* CaCuN (100) surface (P42/mmc): r²SCAN surface energy σ 1.4 J/m2
* La6InHf10Se6S20 (C2/m): r²SCAN net magnetization 0.0 μB per atom
* TlMg5Cd2InSe8 (P2/m): r²SCAN net magnetization 0.0 μB per atom
* YRhMoO6 (P-31c): r²SCAN enthalpy of formation -2.3 eV per atom
* LiAlSiO4 (Pnma): r²SCAN modulus of rigidity (G) 105 GPa, Young's modulus of elasticity 255 GPa
* HfMnPb (P4/nmm): r²SCAN theoretical density 10.59 g/cm3, cohesive energy 4.15 eV per atom, DOS at E_F 0.32 per eV per atom
* Pd2Te3 (R-3): r²SCAN theoretical density 8.05 g/cm3, energy relative to competing phases 21 meV per atom, cohesive energy 3.33 eV per atom, DOS at E_F 0.53 per eV per atom
* NiCu2Sn3 (11-23) surface (R-3c): RPBE RPBE-calculated hydrogen adsorption energy ΔE_H* 0.05 eV, RPBE-calculated sulfur adsorption energy ΔE_S* -0.71 eV, RPBE adsorption energy difference E_ads(H) − E_ads(S) 0.76 eV